| compound | case | method | remark | quadrupole coupling C_Q of ⁷¹Ga [MHz] |
|---|---|---|---|---|
| low-density amorphous InGaZnO4 (5.53 g/cm³) | Ga atom (bonded to 4 O; 3.96 Å from the defect) at an O vacancy (charge +2; the missing O was bonded to 2 In, 1 Ga and 1 Zn; nearest metals Zn at 2.2 Å, In at 2.5 Å, In at 2.6 Å, Ga at 3.0 Å and Ga at 3.3 Å) | HSE06 on r2SCAN geometries | such values missed their lab check; a learned potential made the glass; includes a lasting rearrangement of the glass | -18.6 |